Computed values

In$_4$AlP$_4$Sb (space group Imm2), +3% (001) biaxial strain; r²SCAN; maximum first-shell Al–neighbour separation r$_{max}$: 2.455 Å; out-of-plane strain ε$_⊥$ for the (001) orientation: -3.381 %
Zr$_2$Al$_3$ (space group Fdd2), -1% (001) biaxial strain; r²SCAN; maximum first-shell Al–neighbour separation r$_{max}$: 3.430 Å; out-of-plane strain ε$_⊥$ for the (001) orientation: 0.579 %
Pd$_6$CoAl$_2$ (space group Fmmm), +2% (001) biaxial strain; GGA-PBEsol; maximum first-shell Al–neighbour separation r$_{max}$: 2.968 Å; out-of-plane strain ε$_⊥$ for the (001) orientation: -2.612 %